{"formula": "atomic Cl adsorbed on amorphous SiO2 with 4.1 F per nm²", "case": "coverage 0.69 per nm²", "xc": "r²SCAN+rVV10", "remark": "one small patch, and a learned potential made the glass; the surface is metastable, as it has a lower form", "deformation energy of the surface [eV]": 0.01, "interaction energy of the deformed adsorbate and surface [eV]": -0.39, "nonlocal dispersion term of the adsorption energy [eV]": -0.17, "zero-point energy change on adsorption [eV]": 0.01}